DFT results

* interstitial S at the asymmetric 52.2° grain boundary (3 -4 0)/(2 -11 10) (Σ75) in fcc Cu, site ranked 9 of 62 from the most stable by a learned potential, 1.04 solute atoms per nm²: RPBE (remark: not checked against measurements; the solute changed the boundary's structure) segregation energy relative to the most stable bulk Cu site (negative = bound) -0.67 eV